Simulation summary

## CaIrO3-type magnesium metagermanate
optB88-vdW results
enthalpy of formation: -2.18 eV atom⁻¹
expt.: MgGeO3 (phase not stated): formation enthalpy -1208.3 kJ/mol, or -2.5046 eV/atom (298 K)

## VNO2F6 (space group Cmmm), at 2 GPa
PET-OMAD-S+D3(BJ) (machine-learned potential) results
mean atomic volume: 11.5 Å³ per atom

## Ag2HgSnSe4 (space group Pmn21), +1% uniaxial strain along [001]
r2SCAN results
longest center-to-vertex distance in the Hg coordination polyhedron: 2.727 Å
mean transverse strain ε_trans: -0.360 %

## Sc3Ga2Al2N7 (space group R3m)
r²SCANh+SOC results
calculated lowest direct band-gap energy E_dir: 2.402 eV

## CdB2O4 (cadmium metaborate) (space group I4/m)
mTASK results
average electron effective mass: 0.67 m₀

## Cr2NbTe6 (space group P-31m)
r²SCAN+rVV10 results
remark: not the ground state
enthalpy of formation: -0.39 eV atom⁻¹

## HfZr3Ti3In (space group P3m1)
PBEsol results
average DOS within approximately ±0.4 eV of the Fermi level: 1.135 states/eV per atom

## ordered Ga0.5Al0.5S (space group I4/mcm)
r2SCAN results
enthalpy of formation: -0.83 eV atom⁻¹

## MnCuCo4Sn2 (space group P4/mmm), -0.75% biaxial strain in the (001) plane
HISS results
remark: doubtful: it relaxed to a cell whose proportions differ from the given one's by over 8%
average DOS within approximately ±0.4 eV of the Fermi level: 0.244 states/eV per atom
spin polarization near EF: -17.69 %
highest spin magnetic moment among all atomic sites: 4.179 Bohr magnetons
strain energy: 0.869 meV atom⁻¹
avg. in-plane stress (+ = tension): -1.174 GPa

## CaLaLiIn (space group P42/mmc)
r2SCAN results
mean atomic volume: 29.9 Å³ per atom

## CePtSi (space group P63/mmc)
HSE06 results
calculated lowest direct band-gap energy E_dir: 0.361 eV

## Cs2BaPb2Te4 (space group C2/m), sheared by +3.6% between the [001] and [010] axes
HSE06 results
average nearest-neighbour interatomic distance: 3.237 Å
shortest Ba–X distance (X in the first shell): 3.472 Å
longest center-to-vertex distance in the Ba coordination polyhedron: 3.525 Å

## MoBr3 (molybdenum tribromide) (space group Pm-3m)
LDA results
remark: not the ground state; doubtful
magnetic moment: 0.00 μ_B/atom

## ordered Na0.5Li0.5Sn2Cl5 (space group I422), P = 2 GPa
r2SCAN results
relative volume change: -8.743 %

## Si3CS8 (space group C2)
PBEsol results
mean atomic volume: 23.9 Å³ per atom

## Hg4AgCuAl2 (space group R-3m)
PBEsol results
average DOS within approximately ±0.2 eV of the Fermi level: 0.301 states/eV per atom